Formula & Space group & Case & Method & Remark & Result \\
\hline
Ti-Au-Zn compound Ti4AuZn & P4/mmm & - & rVV10 & - & density of states within about 0.4 eV of the Fermi energy 0.817 states/eV per atom \\
Ta-Al compound Ta5Al3 & Fmmm & Hf_Ta (14-fold site), 1 of 20 replaced & r²SCAN+rVV10+SOC & - & density of states within about 0.4 eV of the Fermi energy 0.492 states/eV per atom \\
Ta3Si5C8 & P3m1 & - & DFT-LDA & - & density of states within about 0.4 eV of the Fermi energy 0.301 states/eV per atom \\
Y2ScGa6 & P-31m & - & GGA-PBEsol & - & density of states within about 0.4 eV of the Fermi energy 0.472 states/eV per atom \\
In5GaN4Sb2 & Cm & As substituting for N (site 3 of 4), 8.33% As & GGA-PBEsol & doubtful: this method may have relaxed the cell to another structure than the given one & density of states within about 0.4 eV of the Fermi energy 0.210 states/eV per atom \\
Mg-Zn-Ga compound Mg6ZnGa & Fmmm & Au_Mg (next to 2 Ga, 8 Mg and 2 Zn), 1 of 24 replaced & HSE12s & - & density of states within about 0.4 eV of the Fermi energy 0.357 states/eV per atom \\
BaAu12 & C2/m & neutral He interstitial, 26-atom cell & GGA-PBEsol & - & density of states within about 0.4 eV of the Fermi energy 0.247 states/eV per atom \\
Ta-Rh-Cu compound TaRhCu4 & F-43m & H_i^{×}, 24-site supercell & GGA-PBEsol & - & density of states within about 0.4 eV of the Fermi energy 0.404 states/eV per atom \\
Ba-Au-In compound BaAu4In6 & P-6m2 & V_Au^{×} (8-fold site), 33-site supercell & HSE & - & density of states within about 0.4 eV of the Fermi energy 0.332 states/eV per atom \\
AuCu6Sn5 & P-6m2 & neutral Cu vacancy (site 3 of 3), 36-atom cell & r²SCAN & - & density of states within about 0.4 eV of the Fermi energy 0.350 states/eV per atom \\
MgPt4Ni4 & I4/mmm & - & DFT-LDA & - & density of states within about 0.4 eV of the Fermi energy 1.492 states/eV per atom; spin polarization near the Fermi level -10.08 %; maximum site-projected spin moment 0.172 μ_B \\
Ti-Mo compound TiMo8 & I4/mmm & - & r²SCAN+rVV10 & - & density of states within about 0.4 eV of the Fermi energy 0.538 states/eV per atom \\